{"formula": "AlAs", "case": "aluminum-on-arsenic antisite, net spin 1 μB at charge -1 and 0 μB at charge -2", "xc": "HISS", "remark": "such barriers missed their lab check, and real ones can be far lower", "classical barrier for electron capture at charge state -1 (configuration-coordinate diagram) [eV]": 0.03, "Marcus barrier height for electron trapping at the defect with charge -1 [eV]": 0.04, "Marcus barrier for hole capture in charge state -2 [eV]": 1.93}
{"formula": "Si(OH)3-OSi(CH3)3 (cluster model of a silylated oxide or low-k film) undergoing Si-O bond cleavage in water by HF with H3O⁺", "case": "3 further explicit waters, etchant at 1 mol/L, its parts already together, an alternative to the lowest path found, associative path", "xc": "r2SCAN-D4/SMD//B3LYP-D4", "remark": "this method missed its lab check", "overall free-energy barrier ΔG‡ (25 °C, largest climb from the reactants or any earlier minimum) [kJ mol⁻¹]": 71.4}